titanium disilicide (TiSi2) (Cmcm, no. 63) (C49 phase (a < c < b setting), uniaxial tensile stress along [010], all other stress components relaxed) was studied in DFT (r2SCAN), where its elastic modulus E in the small-strain limit equals 178 GPa.
HI on the Mo/Si-terminated (110) surface of tetragonal MoSi2 was studied in RPBE//rev-vdW-DF2 (remark: the same calculation in rev-vdW-DF2 missed its lab check), where its E_ads (negative if bound) equals -0.25 eV.
A complex of a missing oxygen atom and a lanthanum-on-hafnium substitution in ordered Hf0.5Zr0.5O2 (Pc, no. 7) (polar orthorhombic, layer-by-layer Hf/Zr ordering on (001), defect charge -2, total spin 1/2, O site (nearest neighbors: 2 Hf + 1 Zr, avg. 2.11 Å), defect point group ≈ C1) was studied in hybrid DFT (HSE06), where its total spin population on the Hf atoms equals 0.14 electrons, its total spin population on the La atoms equals 0.11 electrons, its total spin population on the O atoms equals 0.36 electrons and its total spin population on the Zr atoms equals 0.38 electrons.
Within transition-state theory with Eckart tunneling on r2SCAN-D4//ωB97X-D3(BJ), the gas-phase protolysis TaH3Cp2 + CH3SH → TaH3(CH3S)Cp + CpH (remark: the same calculation in ωB97M-V missed its lab check on rates; part of the path wasn't followed, so the barrier may be higher) is found to have a log10 of the high-pressure-limit rate constant (cm³ molecule⁻¹ s⁻¹) at 100 °C of -34.5, a log10 of the high-pressure-limit rate constant (cm³ molecule⁻¹ s⁻¹) at 200 °C of -30.2, a log10 of the high-pressure-limit rate constant (cm³ molecule⁻¹ s⁻¹) at 300 °C of -27.3 and a log10 of the high-pressure-limit rate constant (cm³ molecule⁻¹ s⁻¹) at 400 °C of -25.3.